First-principles data

* Ga3LaBaO7 (space group Cmm2, no. 35): DFT-r2SCAN κ_ph,a (300 K, r2SCAN BTE) 1.97 W/(m·K), lattice thermal conductivity along the b axis at 300 K (BTE, r2SCAN) 1.68 W/(m·K), lattice contribution to the c-axis thermal conductivity at 300 K from Boltzmann transport theory at the r2SCAN level 1.82 W/(m·K), cutoff MFP giving half of the total lattice thermal conductivity at 300 K by the BTE with the r2SCAN meta-GGA 17.6 nm, isotropic average of the lattice thermal conductivity tensor at 300 K without isotopic disorder (phonon Boltzmann equation, r2SCAN meta-GGA) 1.83 W/(m·K), r2SCAN BTE 4ph share of heat-carrying phonon scattering at T = 300 K 17.9 %
* KSmS2 (space group R-3m): DFT-r2SCAN κ_ph,a (300 K, r2SCAN BTE) 4.96 W/(m·K), lattice thermal conductivity along the b axis at 300 K (BTE, r2SCAN) 4.96 W/(m·K), lattice contribution to the c-axis thermal conductivity at 300 K from Boltzmann transport theory at the r2SCAN level 2.28 W/(m·K), cutoff MFP giving half of the total lattice thermal conductivity at 300 K by the BTE with the r2SCAN meta-GGA 21.3 nm, isotropic average of the lattice thermal conductivity tensor at 300 K without isotopic disorder (phonon Boltzmann equation, r2SCAN meta-GGA) 4.17 W/(m·K), r2SCAN BTE 4ph share of heat-carrying phonon scattering at T = 300 K 7.8 %
* SnRhTa (space group F-43m, no. 216): DFT-r2SCAN κ_ph,a (300 K, r2SCAN BTE) 19.14 W/(m·K), lattice thermal conductivity along the b axis at 300 K (BTE, r2SCAN) 19.14 W/(m·K), lattice contribution to the c-axis thermal conductivity at 300 K from Boltzmann transport theory at the r2SCAN level 19.14 W/(m·K), cutoff MFP giving half of the total lattice thermal conductivity at 300 K by the BTE with the r2SCAN meta-GGA 59.0 nm, isotropic average of the lattice thermal conductivity tensor at 300 K without isotopic disorder (phonon Boltzmann equation, r2SCAN meta-GGA) 19.50 W/(m·K), r2SCAN BTE 4ph share of heat-carrying phonon scattering at T = 300 K 3.1 %
* Zn2Sn2Sb3P (space group C2): DFT-r2SCAN κ_ph,a (300 K, r2SCAN BTE) 9.98 W/(m·K), lattice thermal conductivity along the b axis at 300 K (BTE, r2SCAN) 10.76 W/(m·K), lattice contribution to the c-axis thermal conductivity at 300 K from Boltzmann transport theory at the r2SCAN level 10.40 W/(m·K), cutoff MFP giving half of the total lattice thermal conductivity at 300 K by the BTE with the r2SCAN meta-GGA 176.0 nm, isotropic average of the lattice thermal conductivity tensor at 300 K without isotopic disorder (phonon Boltzmann equation, r2SCAN meta-GGA) 10.71 W/(m·K), r2SCAN BTE 4ph share of heat-carrying phonon scattering at T = 300 K 11.7 %
* AlRb3O3 (space group C2/m, no. 12): DFT-r2SCAN κ_ph,a (300 K, r2SCAN BTE) 1.20 W/(m·K), lattice thermal conductivity along the b axis at 300 K (BTE, r2SCAN) 0.82 W/(m·K), lattice contribution to the c-axis thermal conductivity at 300 K from Boltzmann transport theory at the r2SCAN level 0.98 W/(m·K), cutoff MFP giving half of the total lattice thermal conductivity at 300 K by the BTE with the r2SCAN meta-GGA 4.6 nm, isotropic average of the lattice thermal conductivity tensor at 300 K without isotopic disorder (phonon Boltzmann equation, r2SCAN meta-GGA) 1.04 W/(m·K), r2SCAN BTE 4ph share of heat-carrying phonon scattering at T = 300 K 18.3 %
* BeCdSe2 (space group I-42d, no. 122): DFT-r2SCAN κ_ph,a (300 K, r2SCAN BTE) 7.65 W/(m·K), lattice thermal conductivity along the b axis at 300 K (BTE, r2SCAN) 7.65 W/(m·K), lattice contribution to the c-axis thermal conductivity at 300 K from Boltzmann transport theory at the r2SCAN level 6.29 W/(m·K), cutoff MFP giving half of the total lattice thermal conductivity at 300 K by the BTE with the r2SCAN meta-GGA 161.8 nm, isotropic average of the lattice thermal conductivity tensor at 300 K without isotopic disorder (phonon Boltzmann equation, r2SCAN meta-GGA) 7.40 W/(m·K), r2SCAN BTE 4ph share of heat-carrying phonon scattering at T = 300 K 10.0 %
* Ba3Ga3TaSi2O14 (space group P321): DFT-r2SCAN κ_ph,a (300 K, r2SCAN BTE) 2.53 W/(m·K), lattice thermal conductivity along the b axis at 300 K (BTE, r2SCAN) 2.53 W/(m·K), lattice contribution to the c-axis thermal conductivity at 300 K from Boltzmann transport theory at the r2SCAN level 3.70 W/(m·K), cutoff MFP giving half of the total lattice thermal conductivity at 300 K by the BTE with the r2SCAN meta-GGA 47.2 nm, isotropic average of the lattice thermal conductivity tensor at 300 K without isotopic disorder (phonon Boltzmann equation, r2SCAN meta-GGA) 2.94 W/(m·K), r2SCAN BTE 4ph share of heat-carrying phonon scattering at T = 300 K 6.7 %
* Al2Se3 (space group Cc): DFT-r2SCAN κ_ph,a (300 K, r2SCAN BTE) 5.03 W/(m·K), lattice thermal conductivity along the b axis at 300 K (BTE, r2SCAN) 4.23 W/(m·K), lattice contribution to the c-axis thermal conductivity at 300 K from Boltzmann transport theory at the r2SCAN level 7.03 W/(m·K), cutoff MFP giving half of the total lattice thermal conductivity at 300 K by the BTE with the r2SCAN meta-GGA 87.7 nm, isotropic average of the lattice thermal conductivity tensor at 300 K without isotopic disorder (phonon Boltzmann equation, r2SCAN meta-GGA) 5.40 W/(m·K), r2SCAN BTE 4ph share of heat-carrying phonon scattering at T = 300 K 11.4 %